[r2SCAN+D3(BJ)] monoclinic TeBr3 [Cm] (remark: doubtful): CBM effective mass = 1.85 m₀
[DFT-LDA] PoBiBr [P3m1], +1% uniaxial strain along [11-20]: CBM effective mass = 0.11 m₀